CrPt5 [Pm], +1.2% uniaxial strain along [010] | MS-PBEl | total magnetic moment per atom 0.00 μB per atom